## Rb2AgAuC4 (Pmmm), 1 + 1 superlattice
PET-OMAD-S (machine-learned potential) results
formation energy per atom: 0.37 eV atom⁻¹

## rutile CoF2
DFT (PBEsol) results
calculated Eg: 0.00 eV

## ScAgCuIn (#216)
HSE06 hybrid DFT results
bulk elastic modulus: 94 GPa

## AlS (#139)
DFT (PBEsol) results
V/N: 17.1 A^3/atom

## Ti2TaNbBi2 (#11), superlattice with 2/2 periodicity
r2SCAN meta-GGA results
formation energy per atom: 0.01 eV atom⁻¹

## ZrWSe4 (#160), superlattice with 2/2 periodicity
HSE06 hybrid DFT results
calculated Eg: 0.00 eV

## TaRuCoPt (Pmmm)
r2SCAN meta-GGA results
density of states N(E) averaged over approximately EF ± 0.4 eV: 0.658 states/eV per atom

## MoFeIr2 (#123)
RPA@r2SCAN results
formation energy per atom: -0.18 eV atom⁻¹

## Ge4SeSTe2 (#6), superlattice with 1/1 periodicity
r2SCAN+rVV10 results
formation energy per atom: -0.08 eV atom⁻¹

## Ca2PtRhSi2 (#115), superlattice with 1/1 periodicity
HSE12 results
density of states N(E) averaged over approximately EF ± 0.4 eV: 0.295 states/eV per atom

## CrGeO2 (#166)
DFT (PBEsol) results
formation energy per atom: -1.50 eV atom⁻¹

## HfTiAs (#35), superlattice with 2/2 periodicity
r2SCAN meta-GGA results
formation energy per atom: -0.84 eV atom⁻¹